DFT results

Zn incorporated on the Ga sublattice (Zn_Ga) in SC16 gallium arsenide (site fraction 1/16) was studied in DFT (r2SCAN), where its a equals 6.949 angstrom and its volumetric strain based on volume per atom equals -0.574 %.